Computed values

r2SCAN on r2SCAN+rVV10 geometries gives a surface Hf atom (bonded to 5 O, and to F of the adsorbate; 1.2 Å below the adsorbate-free surface's top heavy atom) beside reacted MoF6 (split into F5MoO (with O from the slab, on Hf) and F (on Hf)) on hydroxylated monoclinic HfO2(001), with 7.6 bridging OH per nm² (coverage 0.95 per nm²) (remark: other products may be lower) a Bader charge on Hf in the ground state of 2.66 e and a Bader charge of Hf with the core hole (hole charge included) of 2.81 e.